Computed values

When a C atom (in C4H12NSi; bonded to 3 H and C; one of 2 alike) of the adsorbed product of the step O-H* + SiH2(NEt2)2 → O-SiH2(NEt2)* + HNEt2 on a-SiO2 with OH coverage of 4.1 nm⁻² (coverage 0.69 per nm²) is calculated with PBEsol ΔSCF on r2SCAN+rVV10 geometries (remark: its lab check passed, but had no case like this; one small patch, and a learned potential made the glass; the surface is metastable, as it has a lower form; the product may have lower forms), the EB(C 1s) (adsorbate-free surface E_vac = 0, calibrated to one experimental line) is 290.13 eV.